Computed values

With r²SCAN, we obtain for orthorhombic CuSn (Pnma, No. 62) a colour parameter L* of 89, an a* value of -3, a yellowness (b*) of 2 and a CIELAB chroma C* of 3.